Calculated properties

Cd4S2SeTe (P4mm) / rev-vdW-DF2 / formation energy per atom -0.46 eV per atom
AgLiNbO$_{6}$Ta (R3), +2% [1$\bar{1}$00] uniaxial strain / HSE06@PBE / calculated energy gap 3.99 eV